Task: estimate the HSE06 + SOC result for holes in Bi3AsSe3 in P21/m.
Answer: maximum power factor divided by relaxation time at 600 K with a Seebeck coefficient magnitude of at least 100 μV/K 34 ×10¹⁰ W/(m K² s)

Task: estimate the HSE06 + SOC result for hole transport in Al2Se5 in C2/m.
Answer: highest power factor normalised by the relaxation time at 300 K 20 ×10¹⁰ W/(m K² s), highest power factor normalised by the relaxation time at 600 K 39 ×10¹⁰ W/(m K² s) and highest power factor normalised by the relaxation time at 900 K 49 ×10¹⁰ W/(m K² s)

Task: estimate the HSE06 + SOC result for n-type carriers in 10H-ZnS.
Answer: highest power factor normalised by the relaxation time at 600 K 4.8 ×10¹⁰ W/(m K² s) and highest power factor normalised by the relaxation time at 900 K 8.7 ×10¹⁰ W/(m K² s)

Task: estimate the HSE06 + SOC result for electrons in As2Se2S in C2/m.
Answer: maximum power factor divided by relaxation time at 900 K with a Seebeck coefficient magnitude of at least 100 μV/K 31 ×10¹⁰ W/(m K² s)

Q: What does HSE06 + SOC give for hole transport in HgGa4As4S in R3m?
A: The highest power factor normalised by the relaxation time at 600 K is 20 ×10¹⁰ W/(m K² s) and the highest power factor normalised by the relaxation time at 900 K is 40 ×10¹⁰ W/(m K² s).

Q: What does r²SCAN + SOC give for hole transport in Ba4SrTe5 in R-3m?
A: The highest power factor normalised by the relaxation time at 600 K is 16 ×10¹⁰ W/(m K² s) and the highest power factor normalised by the relaxation time at 900 K is 31 ×10¹⁰ W/(m K² s).

Q: What does HSE06 + SOC give for hole transport in MgZn4Se5 in P3m1?
A: The maximum power factor divided by relaxation time at 600 K with a Seebeck coefficient magnitude of at least 100 μV/K is 9.6 ×10¹⁰ W/(m K² s).

Q: What does r²SCAN + SOC give for hole transport in SbS in P-3m1 (remark: The undoped crystal's own electrons and holes change the coefficient by 10 μV/K or more up to 10²⁰ per cm³ at 300 K, up to 10²⁰ at 600 K and up to 10²⁰ at 900 K, and the second set's often at heavier doping and lower temperature too. Those values, of which some even have their sign reversed, hang on the gap, and on giving electrons and holes the same relaxation time. r2SCAN usually makes a gap too narrow. HSE06 gives these bands a gap of 0.05 eV)?
A: The highest power factor normalised by the relaxation time at 300 K is 2.4 ×10¹⁰ W/(m K² s), the highest power factor normalised by the relaxation time at 600 K is 4.6 ×10¹⁰ W/(m K² s) and the highest power factor normalised by the relaxation time at 900 K is 6.8 ×10¹⁰ W/(m K² s).

Task: estimate the HSE06 + SOC result for n-type carriers in Sn4GeTe4Se in R3m.
Answer: highest power factor normalised by the relaxation time at 300 K 13 ×10¹⁰ W/(m K² s), highest power factor normalised by the relaxation time at 600 K 47 ×10¹⁰ W/(m K² s) and highest power factor normalised by the relaxation time at 900 K 99 ×10¹⁰ W/(m K² s)

Q: What does HSE06 + SOC give for hole transport in InAlTeO6 in P-31c (remark: The holes are so heavy that they may hop rather than move in bands, which the calculation assumes)?
A: The highest power factor normalised by the relaxation time at 900 K is 36 ×10¹⁰ W/(m K² s).

Q: What does HSE06 + SOC give for hole transport in Cu2CdO4 in I41/amd?
A: The highest power factor normalised by the relaxation time at 300 K is 33 ×10¹⁰ W/(m K² s), the highest power factor normalised by the relaxation time at 600 K is 48 ×10¹⁰ W/(m K² s) and the highest power factor normalised by the relaxation time at 900 K is 52 ×10¹⁰ W/(m K² s).

Q: What does r²SCAN + SOC give for hole transport in K4CdBr6 in R-3c (remark: The holes are so heavy that they may hop rather than move in bands, which the calculation assumes)?
A: The highest power factor normalised by the relaxation time at 300 K is 7.1 ×10¹⁰ W/(m K² s), the highest power factor normalised by the relaxation time at 600 K is 8.7 ×10¹⁰ W/(m K² s) and the highest power factor normalised by the relaxation time at 900 K is 9.0 ×10¹⁰ W/(m K² s).

Task: estimate the HSE06 + SOC result for n-type carriers in Ba3AlSb3 in Cmce.
Answer: maximum power factor divided by relaxation time at 600 K with a Seebeck coefficient magnitude of at least 100 μV/K 11 ×10¹⁰ W/(m K² s)

Task: estimate the r²SCAN + SOC result for hole transport in La2GaN3 in C2/c.
Answer: highest power factor normalised by the relaxation time at 600 K 27 ×10¹⁰ W/(m K² s) and highest power factor normalised by the relaxation time at 900 K 34 ×10¹⁰ W/(m K² s)

Task: estimate the r²SCAN + SOC result for n-type carriers in Ba2Ca2Sb2S in I4/mmm (remark: The undoped crystal's own electrons and holes change the coefficient by 10 μV/K or more up to 10¹⁸ per cm³ at 900 K, and the second set's often at heavier doping and lower temperature too. Those values hang on the gap, and on giving electrons and holes the same relaxation time. r2SCAN usually makes a gap too narrow. HSE06 gives these bands a gap of 0.88 eV).
Answer: maximum power factor divided by relaxation time at 900 K with a Seebeck coefficient magnitude of at least 100 μV/K 13 ×10¹⁰ W/(m K² s)

Task: estimate the HSE06 + SOC result for n-type carriers in CaAl2Si2-type BaCd2As2.
Answer: maximum power factor divided by relaxation time at 600 K with a Seebeck coefficient magnitude of at least 100 μV/K 14 ×10¹⁰ W/(m K² s) and maximum power factor divided by relaxation time at 900 K with a Seebeck coefficient magnitude of at least 100 μV/K 27 ×10¹⁰ W/(m K² s)

Task: estimate the r²SCAN + SOC result for hole transport in Y2O2(CN2) in P63/mmc.
Answer: highest power factor normalised by the relaxation time at 300 K 19 ×10¹⁰ W/(m K² s), highest power factor normalised by the relaxation time at 600 K 40 ×10¹⁰ W/(m K² s) and highest power factor normalised by the relaxation time at 900 K 53 ×10¹⁰ W/(m K² s)

Task: estimate the HSE06 + SOC result for holes in Y3MgAlS7 in P63.
Answer: highest power factor normalised by the relaxation time at 900 K 24 ×10¹⁰ W/(m K² s)

Q: What does r²SCAN + SOC give for hole transport in TlInS2-III (remark: The undoped crystal's own electrons and holes change the coefficient by 10 μV/K or more up to 10¹⁸ per cm³ at 600 K and up to 10¹⁹ at 900 K, and the second set's often at heavier doping and lower temperature too. Those values hang on the gap, and on giving electrons and holes the same relaxation time. r2SCAN usually makes a gap too narrow. HSE06 gives these bands a gap of 0.82 eV)?
A: The maximum power factor divided by relaxation time at 900 K with a Seebeck coefficient magnitude of at least 100 μV/K is 28 ×10¹⁰ W/(m K² s).

Task: estimate the r²SCAN + SOC result for n-type carriers in rhombohedral Sb2Te3 (remark: The undoped crystal's own electrons and holes change the coefficient by 10 μV/K or more up to 10¹⁸ per cm³ at 300 K, up to 10¹⁹ at 600 K and up to 10²⁰ at 900 K, and the second set's often at heavier doping and lower temperature too. Those values, of which some even have their sign reversed, hang on the gap, and on giving electrons and holes the same relaxation time. r2SCAN usually makes a gap too narrow. HSE06 gives these bands a gap of 0.04 eV).
Answer: maximum power factor divided by relaxation time at 300 K with a Seebeck coefficient magnitude of at least 100 μV/K 6.0 ×10¹⁰ W/(m K² s)

Q: What does r²SCAN + SOC give for hole transport in tungstenite (WS2) in P63/mmc (remark: The undoped crystal's own electrons and holes change the coefficient by 10 μV/K or more up to 10¹⁸ per cm³ at 900 K, and the second set's often at heavier doping and lower temperature too. Those values hang on the gap, and on giving electrons and holes the same relaxation time. r2SCAN usually makes a gap too narrow. HSE06 gives these bands a gap of 1.60 eV)?
A: The highest power factor normalised by the relaxation time at 300 K is 4.2 ×10¹⁰ W/(m K² s) and the highest power factor normalised by the relaxation time at 600 K is 13 ×10¹⁰ W/(m K² s).

Q: What does HSE06 + SOC give for holes in RhBr3 in C2/m?
A: The highest power factor normalised by the relaxation time at 300 K is 11 ×10¹⁰ W/(m K² s), the highest power factor normalised by the relaxation time at 600 K is 14 ×10¹⁰ W/(m K² s) and the highest power factor normalised by the relaxation time at 900 K is 14 ×10¹⁰ W/(m K² s).

Q: What does HSE06 + SOC give for hole transport in Ca2B2O5 in P212121 (remark: The holes are so heavy that they may hop rather than move in bands, which the calculation assumes)?
A: The highest power factor normalised by the relaxation time at 300 K is 5.9 ×10¹⁰ W/(m K² s), the highest power factor normalised by the relaxation time at 600 K is 8.1 ×10¹⁰ W/(m K² s) and the highest power factor normalised by the relaxation time at 900 K is 9.4 ×10¹⁰ W/(m K² s).

Task: estimate the r²SCAN + SOC result for holes in KY(BH4)4 in Cmcm.
Answer: highest power factor normalised by the relaxation time at 600 K 12 ×10¹⁰ W/(m K² s) and highest power factor normalised by the relaxation time at 900 K 12 ×10¹⁰ W/(m K² s)

Q: What does r²SCAN + SOC give for holes in Sn2As2Te5 in P-3m1 (remark: The undoped crystal's own electrons and holes change the coefficient by 10 μV/K or more up to 10¹⁹ per cm³ at 300 K, up to 10²⁰ at 600 K and up to 10²⁰ at 900 K, and the second set's often at heavier doping and lower temperature too. Those values hang on the gap, and on giving electrons and holes the same relaxation time. r2SCAN usually makes a gap too narrow)?
A: The highest power factor normalised by the relaxation time at 900 K is 68 ×10¹⁰ W/(m K² s).

Q: What does HSE06 + SOC give for n-type carriers in Bi3AsTe6 in R3m?
A: The highest power factor normalised by the relaxation time at 300 K is 4.0 ×10¹⁰ W/(m K² s), the highest power factor normalised by the relaxation time at 600 K is 9.1 ×10¹⁰ W/(m K² s) and the highest power factor normalised by the relaxation time at 900 K is 19 ×10¹⁰ W/(m K² s).

Q: What does r²SCAN + SOC give for hole transport in Ba4Bi2O9 in P-1 (remark: The undoped crystal's own electrons and holes change the coefficient by 10 μV/K or more up to 10¹⁸ per cm³ at 900 K, and the second set's often at heavier doping and lower temperature too. Those values hang on the gap, and on giving electrons and holes the same relaxation time. r2SCAN usually makes a gap too narrow; The holes are so heavy that they may hop rather than move in bands, which the calculation assumes)?
A: The highest power factor normalised by the relaxation time at 600 K is 3.6 ×10¹⁰ W/(m K² s) and the highest power factor normalised by the relaxation time at 900 K is 4.9 ×10¹⁰ W/(m K² s).

Q: What does HSE06 + SOC give for hole transport in double perovskite Ba2LuNbO6?
A: The highest power factor normalised by the relaxation time at 300 K is 37 ×10¹⁰ W/(m K² s), the highest power factor normalised by the relaxation time at 600 K is 67 ×10¹⁰ W/(m K² s) and the highest power factor normalised by the relaxation time at 900 K is 82 ×10¹⁰ W/(m K² s).

Task: estimate the r²SCAN + SOC result for electrons in MgZn4Te5 in P3m1.
Answer: maximum power factor divided by relaxation time at 300 K with a Seebeck coefficient magnitude of at least 100 μV/K 1.9 ×10¹⁰ W/(m K² s) and maximum power factor divided by relaxation time at 600 K with a Seebeck coefficient magnitude of at least 100 μV/K 11 ×10¹⁰ W/(m K² s)

Task: estimate the r²SCAN + SOC result for hole transport in Mo2Se3S in P-6m2 (remark: The undoped crystal's own electrons and holes change the coefficient by 10 μV/K or more up to 10¹⁹ per cm³ at 600 K and up to 10¹⁹ at 900 K, and the second set's often at heavier doping and lower temperature too. Those values, of which some even have their sign reversed, hang on the gap, and on giving electrons and holes the same relaxation time. r2SCAN usually makes a gap too narrow).
Answer: maximum power factor divided by relaxation time at 300 K with a Seebeck coefficient magnitude of at least 100 μV/K 4.0 ×10¹⁰ W/(m K² s) and maximum power factor divided by relaxation time at 600 K with a Seebeck coefficient magnitude of at least 100 μV/K 20 ×10¹⁰ W/(m K² s)

Q: What does HSE06 + SOC give for electrons in CaF2 in Pnma?
A: The maximum power factor divided by relaxation time at 600 K with a Seebeck coefficient magnitude of at least 100 μV/K is 8.5 ×10¹⁰ W/(m K² s) and the maximum power factor divided by relaxation time at 900 K with a Seebeck coefficient magnitude of at least 100 μV/K is 16 ×10¹⁰ W/(m K² s).

Q: What does HSE06 + SOC give for n-type carriers in Cu2O in P21/m?
A: The highest power factor normalised by the relaxation time at 300 K is 2.1 ×10¹⁰ W/(m K² s), the highest power factor normalised by the relaxation time at 600 K is 5.7 ×10¹⁰ W/(m K² s) and the highest power factor normalised by the relaxation time at 900 K is 9.9 ×10¹⁰ W/(m K² s).